Task: estimate the HSE06 result for the (110) surface plane of CuY2Ca [P4/mmm] (7.4 Å slab).
Answer: electronic density of states near the Fermi level (within about 0.2 eV) 0.635 states/eV per atom

Q: What does LDA give for the neutral point defect V_S (next to 1 Al, 1 Cu and 2 Ti) in TiAlCuS4 [Imma] (28-atom supercell, elemental reference states) (remark: doubtful: it includes the strain energy of another functional's geometry)?
A: The defect formation energy is 2.91 eV.

Q: What does r2SCAN+SOC give for the (101) surface plane of CuTa [P4/nmm] (10.4 Å slab) (remark: doubtful: it includes the strain energy of another functional's geometry)?
A: The surface formation energy is 2.51 J/m^2.

Task: estimate the r2SCAN+rVV10 result for the neutral point defect V_Co (next to 9 Co and 3 Zn) in ZnCo3 [P-6m2] (cell size N_atoms = 36).
Answer: electronic density of states near the Fermi level (within about 0.4 eV) 0.737 states/eV per atom, spin polarization P close to the Fermi level -61.21 %, net μ_spin per cell 45.73 μ_B and largest atomic spin magnetic moment 1.954 μ_B

Task: estimate the r2SCAN result for the (10-10) surface plane of CsIBr2 [R-3m] (7.4 Å slab).
Answer: computed bandgap energy 2.11 eV

Q: What does PBEsol give for HgAg7Sc2Y2 [P1]?
A: The theoretical density is 8.661 g cm⁻³, the average distance from each atom to its closest neighbor is 2.894 Å, the lattice constant a is 5.150 Å, the b lattice parameter is 7.249 Å, the unit cell dimension c is 7.304 Å and the mean nearest-neighbour (NN) distance of silver for a coordination number of 10 is 2.967 Å.

Task: estimate the PBEsol result for the (001) surface plane of rock-salt NpSb (15.3 Å slab).
Answer: surface formation energy 0.82 J/m^2

Q: What does HSE06 give for Zn3Cd4S4Se3 [R3m]?
A: The computed maximum bandgap in the neighbourhood of the Fermi energy is 1.736 eV and the computed ε(lowest unoccupied) − ε(highest occupied) is 1.736 eV.

Task: estimate the PBEsol result for Nb2Ni [I4/mcm].
Answer: electronic density of states near the Fermi level (within about 0.2 eV) 1.178 states/eV per atom

Task: estimate the HSE06 result for the (100) surface of SrPtAuAl5 [Imm2] (10.3 Å film).
Answer: vacuum work function 4.11 eV

Q: What does r2SCAN give for the (001) surface plane of HfB12 [Fm-3m] (7.3 Å slab)?
A: The electronic density of states near the Fermi level (within about 0.2 eV) is 0.203 states/eV per atom.

Q: What does LDA give for Al4CoPtRu2 [P4/mmm]?
A: The electronic density of states near the Fermi level (within about 0.4 eV) is 0.469 states/eV per atom.